Bi3S4 (space group R-3m), under biaxial strain of +1.6% in the (0001) plane
functional: rVV10
calculated band gap Eg: 0.00 eV

Fe2Pd7 (space group P-31m), with the lattice vectors of Fe2Ni7
functional: r2SCAN
electronic DOS in a window of about ±0.2 eV centered on the Fermi energy: 0.532 states/eV per atom
spin polarisation of the electronic states near the Fermi level: -54.64 %
highest spin moment of any atom: 3.117 Bohr magnetons

InSe (space group C2/m)
functional: HSE06+D3
calculated band gap Eg: 1.92 eV
experimental value: InSe (ε and β): band gap = 1.25 eV (298 K, direct, approximate)

CaSiF6 (space group R-3)
functional: SevenNet-l3i5+D3(BJ) (machine-learned potential)
average volume per atom: 13.5 Å³/atom